{"compound": "Pt5Cu3", "space_group": "R-3m", "system": "(10-17) surface", "method": "DFT (r2SCAN)", "surface energy [J/m^2]": 1.94}